According to LAK, ZrSnO4 (C2, No. 5) (+0.5% (001) biaxial strain) has an effective mass of electrons of 0.68 m₀. According to PBE, ordered In0.5Al0.5As0.25Sb0.75 (Pmm2, No. 25) (+1.6% (100) biaxial strain) (remark: without LO-TO splitting) has a highest Γ-point phonon frequency of 312 cm^-1.